{"formula": "MoFe2B4(0 0 1) surface", "sg": "Immm, orthorhombic", "case": "slab thickness = 12.5 Å", "xc": "PBEsol", "D(E) averaged from about 0.2 eV below to about 0.2 eV above E_F [states/eV per atom]": 0.509, "near-E_F spin polarization [%]": -47.68, "maximum spin magnetic moment on a single atom [μ_B]": 1.632}
{"formula": "Li2RhGa(1 1 0) surface", "sg": "F-43m, cubic", "case": "slab thickness = 4.2 Å", "xc": "PBEsol", "D(E) averaged from about 0.2 eV below to about 0.2 eV above E_F [states/eV per atom]": 0.459}
{"formula": "CoCuSn(11-20) surface", "sg": "P6_3/mmc, hexagonal", "case": "slab thickness = 6.4 Å", "xc": "PBEsol", "D(E) averaged from about 0.2 eV below to about 0.2 eV above E_F [states/eV per atom]": 1.146}
{"formula": "PdBr2", "sg": "R-3m", "xc": "LDA (VWN)", "D(E) averaged from about 0.2 eV below to about 0.2 eV above E_F [states/eV per atom]": 1.600, "mean magnitude of the group velocity on the Fermi surface [10⁵ m/s]": 2.385}